## cubic double perovskite Sr<sub>2</sub>AlSbO<sub>6</sub>, pressure: 15 GPa
rSCAN results
computed smallest direct gap: 3.444 eV

## ScInN<sub>2</sub> (space group R-3m, No. 166), uniaxial strain ∥ [0001]: -1.5%
HSE03 results
computed band gap: 3.00 eV

## NiCu<sub>8</sub>Al<sub>3</sub> (space group I-4m2, No. 119), in the NiCu<sub>8</sub>Sn<sub>3</sub> lattice
DFT-PBEsol results
near-Fermi-level density of states (DOS, window half-width ≈ 0.4 eV): 0.354 states/eV per atom

## Cs<sub>3</sub>BrI<sub>2</sub> (space group C2/m, No. 12), pressure: 6 GPa
AM05 results
average volume per atom: 35.2 Å^3/atom

## In<sub>2</sub>GaAlS<sub>6</sub> (space group R3, No. 146)
DFT-PBE results
electron effective mass: 0.11 m₀

## HfZrAs<sub>4</sub> (space group Pmn2<sub>1</sub>, No. 31), +3% equibiaxial strain in (100), other strain components zero
DFT-PBE results
near-Fermi-level density of states (DOS, window half-width ≈ 0.4 eV): 0.174 states/eV per atom

## LiMg (space group P4/mmm, No. 123)
DFT-PBE results
near-Fermi-level density of states (DOS, window half-width ≈ 0.2 eV): 0.413 states/eV per atom
direction-averaged ω<sub>p</sub>: 6.991 eV
bare in-plane plasma frequency ω<sub>p</sub>,ab: 7.039 eV
Drude plasma energy ħω_p along the c axis: 6.894 eV
direction-averaged ρλ: 9.867 10⁻¹⁶ Ω m²
resistivity–mean free path product in the basal plane: 9.726 10⁻¹⁶ Ω m²

## PdNi3Si4 (space group Pm), -1% uniaxial strain along [100]
DFT-PBE results
distance from Ni to its farthest first-shell neighbor: 2.791 Å
strain averaged over the two transverse directions: 0.324 %